Calculated properties

1. a-Ga-Zn-O (cation ratio Ga:Zn = 1:2), O atom (neighbours Ga at 1.83 Å (which has 4 O), Ga at 1.89 Å (4 O), Zn at 1.93 Å (4 O)), melt-quench model no. 3, without defects: r²SCAN ΔSCF (remark: not checked against measurements; a learned potential made the glass) core-electron binding energy shift ΔCEBE of O 1s from the O mean in the defect-free film -0.09 eV
2. a-In-Ga-O (cation ratio In:Ga = 3:1), O atom (bonded to 2 In and 1 Ga at 1.90 to 2.29 Å), melt-quench model no. 6, without defects: LAK on r²SCAN geometries (remark: such values missed their lab check; a learned potential made the glass) ¹⁷O quadrupole coupling constant (C_Q) 4.31 MHz
3. bare Ta(110), C atom (in C8H13Pt; bonded to 3 C) of reacted Pt(MeCp)Me3 (split into C8H13Pt (on Ta) and CH3 (on Ta)), coverage 0.81 per nm²: RPBE ΔSCF on r²SCAN+rVV10 geometries (remark: its lab check passed, but had no case like this; other products may be lower) C 1s BE (vs. E_F, one-point calibration to experiment) 284.11 eV
4. amorphous-phase GeSe, reaction Ge-Ge + H2S → Ge-SH + H-Ge of one molecule with one Ge-Ge bond, attack on Ge bonded to 2 Se and 1 Ge at one representative 2.72 Å bond, displacing Ge bonded to 2 Se and 2 Ge at 114°, 115° and 127° to the breaking bond: PBE0-D3(BJ) on r²SCAN+rVV10 geometries (remark: barely checked against measurements; a learned potential made the glass; other bonds change too; probably about 0.2 eV too low, to judge by coupled cluster on molecules) barrier to reaction from the molecule's energetically most favourable state beside the bond 0.28 eV
5. diamond cubic Si, defect pair of chromium in an interstitial position and tin on a lattice site, charge +1, spin 5/2, about C2v symmetry, nucleus: Si with 4 Si at 2.33 to 2.42 Å and 1 Cr at 2.48 Å, 2.48 Å from the atom with the most spin, mean of 2 alike: r²SCAN on HSE06 geometries Voronoi atomic spin population ρ 0.107 electrons
6. O2Si [P42/mnm], rutile-type, pulled along [110] with all other stress components at zero: RPBE (remark: past the first instability in r2SCAN) true tensile stress at 17.5% strain 23.5 GPa
7. a-Ga-Zn-O (cation ratio Ga:Zn = 5:1), O atom (of a hydroxyl; neighbours Ga at 1.88 Å (which has 5 O), Ga at 2.09 Å (5 O); H at 0.990 Å; 0.99 Å from the defect) at interstitial H (charge -1; as a hydroxyl; nearest metals Zn at 2.3 Å, Ga at 2.3 Å, Ga at 2.4 Å, Ga at 2.7 Å and Ga at 3.0 Å): r2SCAN (remark: not checked against measurements; a learned potential made the glass; metals trap two of the electrons; includes a lasting rearrangement of the glass; without the cell's charged background, about 0.2 eV higher per unit of positive charge; with the core hole its sign may differ) O 1s BE shift (initial state only) vs. mean O BE of the defect-free film 0.86 eV, initial-state O 1s core-level shift (CLS) from the same atom's binding energy in the pristine structure 0.98 eV
8. Ru(0001), with a full layer of H in fcc hollows, C atom (in C10H31N5Ta, which has no bond to the surface; bonded to 3 H and N; one of 10 alike) of reacted Ta(NMe2)5 (turned into C10H31N5Ta (with H from the slab, with no bond to the surface)), coverage 0.99 per nm²: RPBE ΔSCF on r²SCAN+rVV10 geometries (remark: not checked against measurements; other products may be lower; the hole is probably overscreened in this small cell; a charge-transfer final state, so the main line may lie higher) C 1s XPS chemical shift vs. C bonded to 3 H and N in gas-phase Ta[N(CH3)2]5 (adsorbate-free surface work function added) 0.83 eV
9. additional lanthanum atom in the amorphous Mo2C matrix, relaxed from the largest voids, site-averaged: PBEsol on r²SCAN geometries (remark: not checked against measurements; a learned potential made the glass) solution energy relative to bulk La 1.47 eV
10. a-Ga-Zn-O (cation ratio Ga:Zn = 1:5), O atom (bonded to 1 Ga and 3 Zn at 1.86 to 2.20 Å), melt-quench model no. 5, without defects: LAK on r²SCAN geometries (remark: such values missed their lab check; a learned potential made the glass) ¹⁷O quadrupole coupling constant (C_Q) -2.45 MHz
11. wurtzite GaN [P63mc], Li on Ga's site next to interstitial Be, net spin 1 μB at charge +1 and 0 μB at charge 0: r2SCAN (remark: it has rearranged away from the named sites; the same atoms are lower as another defect; one charge would lose its carrier to a band; depends on the cell's size; from an extrapolated curve; such values missed their lab check) Franck–Condon relaxation energy in charge state +1 after a vertical transition from charge state 0 0.20 eV, Huang–Rhys factor on the q = +1 potential energy surface, starting from the q = 0 structure 4.7
12. amorphous InGaZnO4 with a surface OH density of 6.9 nm⁻², band of the O-H stretch of weakly hydrogen-bonded OH bonded to two Zn (one mode per cell) at the reacting site after the step O-H* + HfCl4 → O-HfCl3* + HCl, cell area 1.2 nm²: rev-vdW-DF2 (remark: such values missed their lab check in r2SCAN+rVV10; one small patch, and a learned potential made the glass; the product may have lower forms) vibrational frequency in the harmonic approximation 3569 cm-1
13. thermal ALD of Rh on Rh(100) from Rh(cod)Cp, then O2, then H2, doses: 10 Pa for 2 s then 100 Pa for 10 s then 100 Pa for 10 s, with 5 s purges, cod: 1,5-cyclooctadiene: a mean-field microkinetic model on optB88-vdW//rev-vdW-DF2 (worse than guessing on published processes) (remark: this model missed its lab check; the model has no sink for the precursor's carbon, so any that stays limits growth; saturation is unsure, as dense layers rebuild the surface) ALD window lower temperature limit, 50–400 °C scan 175 °C
14. cubic O3Y2 [Ia-3], copper on the yttrium site, Y site with O coordination number 6 and average bond distance 2.28 Å, supercell moment 1 μB for charge +1, 2 μB for charge 0, metastable atomic arrangement for charge 0: DD-r²SCAN trap level E_t − E_v (+1/0) 1.43 eV, trap depth E_c − E_t (+1/0) 5.39 eV
15. amorphous SiBCN with 8 at.% H (Si28B24N54C8H10 model), reaction B-C + CH3OH → B-OCH3 + H-C of one molecule with one B-C bond, at one 1.65 Å bond picked for a low transition state, with the attacked B bonded to 2 N and 1 C, and the leaving C to 3 B and 1 Si at angles of 103°, 113° and 117° to the bond, at the transition state: r²SCAN+rVV10 (remark: the glass is a bond-switching model) imag. freq. (rest of host fixed) 1008 cm-1, d(B–C) between the attacked and leaving atoms 2.42 Å, distance of the molecule's oxygen atom from the attacked boron atom 1.50 Å, r(O_mol···H_transferred) 1.10 Å, distance between the leaving C and the transferred H 1.61 Å
16. an As dangling bond (backed by two Ga and one Al) near the interface of Al2O3 on As-terminated GaAs(001), 1.0 Å into the GaAs from interface 2, the lower As-terminated (001) face of GaAs against Al2O3, total charge 0, reaction: As-H + H′2 → As-H′ + HH′: HISS (remark: one path at one site in one model; more than one step, with one saddle converged; not checked against measurements) E(TS) w.r.t. isolated passivated site (q = 0) + gas-phase H2 1.89 eV